DFT results

tetragonal Na2ThI4Cl2 (P4_2/mnm) by r²SCAN+rVV10 → mass per unit volume 4.21 g/cc, decomposition energy ΔE_d (compound minus competing phases) 71 meV atom⁻¹, crystal binding energy relative to isolated atoms 3.59 eV/atom
orthorhombic NbO(PO4) (P2_12_12_1), (101) surface plane by r²SCAN+rVV10 (remark: perhaps lowered by a distortion) → γ_surf 1.09 J/m²